DFT-r2SCAN run on monoclinic Li3CuAl2O6 in C2/m finished: computed Eg = 1.51 eV